gaseous CaMe2, name: dimethylcalcium
functional: G0W0@ωB97X-D3(BJ)//ωB97X-D3(BJ)
remark: not checked against measurements
ionisation energy of occupied level 2, counted from the highest, degenerate levels grouped: 8.6 eV
ionisation energy of occupied level 3, counted from the highest, degenerate levels grouped: 12.3 eV
ionisation energy of occupied level 4, counted from the highest, degenerate levels grouped: 20.2 eV